Simulation summary

compound  space group  case  functional  remark  result
zincite (zinc oxide)  -  S-Cu pair (S_{O}–Cu_{Zn}), charge +2, spin 1/2, about C1 symmetry, nucleus: O with 1 S at 1.65 Å and 2 Zn at 2.06 to 2.07 Å, 2.7 Å from the atom with the most spin  HSE06  -  ¹⁷O A_iso 0.74 MHz; ¹⁷O dipolar hyperfine coupling T (A∥ = a_iso + 2T) -4.01 MHz; ¹⁷O quadrupolar coupling constant C_Q -12.1 MHz; EFG asymmetry (V_xx − V_yy)/V_zz 0.23; integrated spin magnetization in the atom's Voronoi volume 0.015 electrons; p-projected spin magnetization within the atom's PAW sphere 0.010 electrons
baddeleyite (zirconium dioxide)  -  vacancy-Sr pair (V_{O}–Sr_{Zr}), charge +1, spin 1/2, on the O site with 3 Zr at a mean 2.09 Å, about C1 symmetry, nucleus: O with 3 Zr at 2.17 to 2.34 Å and 1 O at 2.24 Å, with the most spin  PBEsol on HSE06 geometries  this charge is never the stable one  ¹⁷O A_iso -24.0 MHz; ¹⁷O dipolar hyperfine coupling T (A∥ = a_iso + 2T) -82.6 MHz; ¹⁷O quadrupolar coupling constant C_Q -8.93 MHz; integrated spin magnetization in the atom's Voronoi volume 0.551 electrons
theta-aluminum oxide  -  Ga-F pair (Ga_{Al}–F_{O}), charge 0, spin 1/2, on the Al site with 4 O at a mean 1.77 Å and the O site with 3 Al at a mean 1.83 Å, about Cs symmetry, nucleus: O with 2 Al at 1.74 to 1.82 Å and 1 Ga at 1.87 Å, 1.87 Å from the atom with the most spin, mean of 2 alike  HSE06  this charge is never the stable one  ¹⁷O A_iso -105 MHz; ¹⁷O dipolar hyperfine coupling T (A∥ = a_iso + 2T) -11.3 MHz; ¹⁷O quadrupolar coupling constant C_Q 4.46 MHz; EFG asymmetry (V_xx − V_yy)/V_zz 0.43; integrated spin magnetization in the atom's Voronoi volume 0.073 electrons; N_s↑ − N_s↓ in the atom's PAW sphere 0.011 electrons
B1 magnesium oxide  -  Pd-for-Mg substitution (Pd_{Mg}), charge +1, spin 1/2, about D4h symmetry, nucleus: O with 5 Mg at 2.05 to 2.11 Å and 1 Pd at 2.21 Å, 2.21 Å from the atom with the most spin, mean of 2 alike  DD-PBE0 on HSE06 geometries  -  ¹⁷O A_iso -76.4 MHz; ¹⁷O dipolar hyperfine coupling T (A∥ = a_iso + 2T) -25.0 MHz; ¹⁷O quadrupolar coupling constant C_Q -2.75 MHz; integrated spin magnetization in the atom's Voronoi volume 0.143 electrons
monoclinic HfO2  P21/c  Ca on Hf's site next to Nb on Hf's site, charge 0, spin 1/2, about C1 symmetry, nucleus: O with 3 Hf at 2.04 to 2.16 Å, 2.61 Å from the atom with the most spin  r2SCAN on HSE06 geometries  this charge is never the stable one; in a test radical the isotropic part was over 25% off the all-electron value  ¹⁷O A_iso -21.2 MHz; ¹⁷O dipolar hyperfine coupling T (A∥ = a_iso + 2T) -19.7 MHz
β-gallium(III) oxide  #12  O-Hf pair (Oᵢ–Hf_{Ga}), charge 0, spin 1/2, on the Ga site with 6 O at a mean 2.00 Å, about C1 symmetry, nucleus: O with 3 Ga at 1.81 to 1.96 Å, 4.41 Å from the atom with the most spin  r2SCAN on HSE06 geometries  this charge is never the stable one; in a test radical the isotropic part was over 25% off the all-electron value  ¹⁷O A_iso -16.6 MHz; ¹⁷O dipolar hyperfine coupling T (A∥ = a_iso + 2T) -5.47 MHz
C-type yttria  -  Ge-Ca pair (Ge_{Y}–Ca_{Y}), charge +2, spin 1, on the Y site with 6 O at a mean 2.28 Å and the Y site with 6 O at a mean 2.28 Å, about C1 symmetry, nucleus: O with 4 Y at 2.21 to 2.37 Å, 6.49 Å from the atom with the most spin  HSE06  -  ¹⁷O A_iso -8.17 MHz; ¹⁷O dipolar hyperfine coupling T (A∥ = a_iso + 2T) -7.45 MHz; ¹⁷O quadrupolar coupling constant C_Q -1.32 MHz; EFG asymmetry (V_xx − V_yy)/V_zz 0.72; integrated spin magnetization in the atom's Voronoi volume 0.086 electrons; N_s↑ − N_s↓ in the atom's PAW sphere 0.003 electrons
tetragonal SrTiO3  I4/mcm  Cr on Ti's site, charge 0, spin 1, about C1 symmetry, nucleus: O with 1 Ti at 1.89 Å, 1 Cr at 1.97 Å and 2 Sr at 2.69 to 2.70 Å, 1.97 Å from the atom with the most spin  HSE06  some of the distortion may be the host's own  ¹⁷O A_iso 1.88 MHz; ¹⁷O dipolar hyperfine coupling T (A∥ = a_iso + 2T) 1.63 MHz; ¹⁷O quadrupolar coupling constant C_Q -2.75 MHz; EFG asymmetry (V_xx − V_yy)/V_zz 0.03; integrated spin magnetization in the atom's Voronoi volume 0.025 electrons; N_s↑ − N_s↓ in the atom's PAW sphere -0.001 electrons